{"compound": "Li2NdCd intermetallic", "space_group": "Fm-3m, no. 225", "method": "r2SCAN", "shear modulus [GPa]": 11.6, "Young's modulus [GPa]": 31}
{"compound": "lanthanum magnesium aluminum silicide (LaMgAlSi2)", "space_group": "P3m1, no. 156", "method": "r2SCAN", "volume [Å³ per atom]": 23.2}